Calculated properties

r2SCAN+rVV10//rev-vdW-DF2 run on CH₃CHI adsorbed on the (0001) surface of ruthenium precovered with 1.3 dmpd per nm², 1.59 nm² cell, dmpd: 2,4-dimethylpentadienyl (remark: the same calculation in rev-vdW-DF2 missed its lab check on clean surfaces; the clean surface's cell may differ in width) finished: change in adsorption energy from the clean surface (positive if weaker) = -1.39 eV
r2SCAN+rVV10 run on polar orthorhombic Hf₀.₅Zr₀.₅O₂ (space group 29) with cation-site La at 12.5% and compensating O vacancies on 3.12% of the O sublattice, epitaxial constraint: polar phase (001), biaxial strain -2%, orientation of lowest energy for this phase, 1 SQS, Hf₁₄Zr₁₄La₄O₆₂ finished: mean Bader charge of La = 2.15 e, mean Bader charge of Hf = 2.72 e, mean Bader charge of Zr = 2.67 e, mean Bader charge of O = -1.35 e
PW6B95-D3(BJ)//ωB97X-D3(BJ) run on an intermediate of the gas-phase ligand exchange ZrF4 + SiH2Cl2 → ZrHF3 + SiHCl2F, singlet, with both the old and the new bonds (remark: not checked against measurements) finished: enthalpy at 298 K relative to the separated reactants = 59.6 kJ/mol
LAK on r2SCAN geometries run on Ga₂O₃ with an amorphous structure, Ga atom (bonded to 4 O; 3.40 Å from the defect) at interstitial H (charge -1; as a hydroxyl; nearest metals Ga at 2.4 Å, Ga at 2.5 Å, Ga at 2.8 Å, Ga at 3.0 Å and Ga at 3.0 Å) (remark: such values missed their lab check; a learned potential made the glass; metals trap two of the electrons; includes a lasting rearrangement of the glass) finished: quadrupole coupling C_Q of ⁷¹Ga = -20.1 MHz